First-principles data

Na3LiCu4S4 [C2/m] by PET-OMat-S+D3(BJ) (machine-learned potential) → volume per atom 16.0 Å³ per atom
MgYCu2 [Fm-3m] by hybrid DFT (HSE06) → volume per atom 18.5 Å³ per atom